crystal; symmetry; system; method; remark; result; expt.
scheelite-type SrMoO4; I41/a; -; HSE06+BSE; -; "binding energy of the lowest direct exciton 1.689 eV; energy of the lowest bright exciton 3.871 eV; refractive index at 589 nm with excitons 2.057"; refractive index = 1.91 (at 589 nm)
CFN; Pmmn; -; HSE06+BSE; -; "binding energy of the lowest direct exciton 3.718 eV; energy of the lowest bright exciton 3.966 eV; refractive index at 589 nm with excitons 1.495"; -
TiGeO₄; I-4m2; -; G0W0+BSE; -; "binding energy of the lowest direct exciton 0.550 eV; energy of the lowest bright exciton 4.052 eV; refractive index at 589 nm with excitons 2.211"; -
AgC₆F₅ ((pentafluorophenyl)silver(I)); Cmcm; +3.38% [001]/[100] shear strain; G0W0+BSE; doubtful: the k-points may have missed a band edge, or a crossing of bands; binding energy of the lowest direct exciton 1.351 eV; -